DFT results

RuCl3(ads) on Ru(0001) by rev-vdW-DF2 (remark: some starts fell apart, so it may be short-lived) → nearest-neighbor distance from adsorbate Ru to surface Ru 2.40 Å, minimum bond length from adsorbed-species chlorine to surface ruthenium 2.42 Å, longest ruthenium-chlorine bond length in the adsorbate 2.61 Å